Simulation summary

When the reaction O-H* + SiH3(NiPr2) → O-SiH2(NiPr2)* + H2 (SiH3(NiPr2) = (diisopropylamino)silane) on methylated amorphous SiO2 (a model of SiOCH), with 2.8 Si-CH3 and 1.4 OH per nm² (1.45 nm² cell) is calculated with r2SCAN+rVV10 (remark: one patch of a glass that a learned potential made; the slab may have a lower form), the qB(reacting O, TS) from Bader charge analysis is -1.55 e and the qB(reacting Si, TS) from Bader charge analysis is 2.98 e.